First-principles data

TASK run on LiGaNbN₃ (No. 4) finished: calculated band gap = 3.42 eV
HSE06 run on YSbCl₆ (No. 148) finished: calculated band gap = 3.85 eV
HSE06 run on Na₂InAlSn₄ (No. 4) finished: calculated band gap = 0.65 eV
HSE06 run on ErTeI (No. 59) (remark: 4f levels left out) finished: calculated band gap = 1.92 eV
HSE06 run on Cu₂ZnTiS₄ (No. 82) finished: calculated band gap = 1.81 eV
DD-RSH-CAM with spin-orbit coupling run on Hg₃ZnAu₈O₁₆ (No. 115) finished: calculated band gap = 3.01 eV
HSE06 run on Ga₂OF₄ (No. 2) finished: calculated band gap = 5.35 eV
HSE06 run on Zn₂Pt₃O₈ (No. 212) finished: calculated band gap = 2.48 eV